| Formula | Space group | Case | Theory | Result |
|---|---|---|---|---|
| LaNiPdAs2 (lanthanum nickel palladium arsenide) | I-4m2 | - | r2SCAN meta-GGA | mean density of states in a window of roughly ±0.2 eV centred on EF 0.366 states/eV per atom |
| CuHf2Sb3 (copper hafnium antimonide) | P-4m2 | - | vdW-DF-cx | mean density of states in a window of roughly ±0.2 eV centred on EF 0.522 states/eV per atom |
| MoTeS4 | P2/m | +1% biaxial strain in the (100) plane | optB88-vdW | mean density of states in a window of roughly ±0.2 eV centred on EF 0.787 states/eV per atom; largest single-site spin moment (m_max) 0.000 μ_B |
| V2Ni3 intermetallic | I4/mmm | - | PBEsol+SOC | mean density of states in a window of roughly ±0.2 eV centred on EF 1.011 states/eV per atom |